According to r2SCAN+rVV10, HoZnAsO (R-3m, #166) has a crystallographic density D_x of 7.87 g/cm^3 and a decomposition energy (negative if stable) of 17 meV/atom.
At the r2SCAN+rVV10 level, GeSeS (I2_12_12_1, #24) shows a crystallographic density D_x of 4.04 g/cm^3, a decomposition energy (negative if stable) of 4 meV/atom and a cohesive energy per atom of 3.63 eV per atom. Experiment gives GeSeS (β) a density of 3.6 g/cm³ (phase obtained by shock compression).
At the r2SCAN+rVV10 level, defect chalcopyrite zinc gallium selenide (I-4, #82) shows a crystallographic density D_x of 5.21 g/cm^3, a decomposition energy (negative if stable) of -28 meV/atom and a cohesive energy per atom of 3.41 eV per atom. When ZnGa2Se4 (I-4) is measured, the density is 5.21 g/cm³ (defect chalcopyrite, structure assignment uncertain).
According to DFT-r2SCAN, HgInPSe (R3m) has a crystallographic density D_x of 6.45 g/cm^3, a decomposition energy (negative if stable) of 22 meV/atom and a cohesive energy per atom of 2.53 eV per atom.
According to DFT-r2SCAN, Ba5Ga6O14 (P2_1/c, #14) has a crystallographic density D_x of 5.49 g/cm^3, a decomposition energy (negative if stable) of 36 meV/atom and a cohesive energy per atom of 5.19 eV per atom.
At the DFT-r2SCAN level, Ti3MnCo4 (Im-3m, #229) shows a crystallographic density D_x of 7.02 g/cm^3, a decomposition energy (negative if stable) of 24 meV/atom, a cohesive energy per atom of 4.91 eV per atom and a density of states at the Fermi level of 0.61 per eV per atom.
According to DFT-PBEsol, Hg2GeSiAs4 (I-4, #82) has a crystallographic density D_x of 6.80 g/cm^3, a decomposition energy (negative if stable) of 45 meV/atom and a density of states at the Fermi level of 0.00 per eV per atom.
According to r2SCAN+rVV10, La6TcCo (P-31m, #162) has a crystallographic density D_x of 6.62 g/cm^3, a decomposition energy (negative if stable) of 33 meV/atom, a cohesive energy per atom of 4.62 eV per atom and a density of states at the Fermi level of 0.88 per eV per atom.
At the DFT-r2SCAN level, ScNi6Ge6 (P6/mmm, #191) shows a crystallographic density D_x of 8.04 g/cm^3, a decomposition energy (negative if stable) of 41 meV/atom, a cohesive energy per atom of 4.61 eV per atom and a density of states at the Fermi level of 0.30 per eV per atom. Experiment gives ScNi6Ge6 (P6/mmm) a density of 7.72 g/cm³.
According to DFT-r2SCAN, Mg2AlSbN4 (Pmn2_1, #31) has a crystallographic density D_x of 4.20 g/cm^3, a decomposition energy (negative if stable) of 20 meV/atom and a cohesive energy per atom of 4.39 eV per atom.
According to HSE06+D3, InTe (I4/mcm) has a crystallographic density D_x of 6.76 g/cm^3. Measurements on InTe (I4/mcm) find a density of 6.29 g/cm³ (tetragonal).
At the r2SCAN+rVV10 level, Cu2MgSiS4 (Pmn21) shows a crystallographic density D_x of 3.46 g/cm^3, a decomposition energy (negative if stable) of 9 meV/atom and a cohesive energy per atom of 4.25 eV per atom. When Cu2MgSiS4 (Pmn21) is measured, the density is 3.392 g/cm³ (orthorhombic, from X-ray cell).